Q: What does r2SCAN+rVV10 give for trigonal Br8Mg2Sb4Si [P3m1]?
A: The computed direct gap Eg^dir is 1.34 eV.